We ran r²SCAN on orthorhombic CsK5Ru2O9 in Pnma, No. 62 and found that its me* (DOS) is 22 m_e, its Nc at 300 K is 2.6e+21 cm⁻³, its energy separation to the next conduction band of the same spin is 0.00 eV, its density of states effective mass of holes is 24 m_e, its effective valence band density of states (300 K) is 3e+21 cm⁻³ and its separation of the two highest valence bands in the VBM spin channel is 0.00 eV.